Crystal, Symmetry, Case, Functional, Remark, ΔEf [eV]
YZr2Co9, R3m, "neutral Zr vacancy (16-fold site), 36-atom cell, from the pure elements", PBEsol, -, 2.87
YCu2Bi2Te2O4, I4/mmm, "neutral Bi vacancy, 33-atom cell, from the pure elements", r2SCAN+D3(BJ), -, 5.06
Al5NAs4, Cm, "neutral Al vacancy (site 5 of 5), 50-atom cell, from the pure elements", optB86b-vdW, doubtful: it includes the strain energy of another functional's geometry, 2.53
Ga4BAs5, I-4, "neutral Ga-on-B antisite, 40-atom cell, from the pure elements", rVV10, doubtful: it includes the strain energy of another functional's geometry, -0.19